First-principles data

compound	system	functional	remark	quadrupole coupling C_Q of ¹¹⁵In [MHz]	field-gradient asymmetry η
amorphous In-Ga-Zn-O (In:Ga:Zn = 5:1:6)	In atom (bonded to 6 O at 2.10 to 2.25 Å), defect-free, quenched sample 1	DFT-r2SCAN	such values missed their lab check, which had only other elements; a learned potential made the glass	87	0.89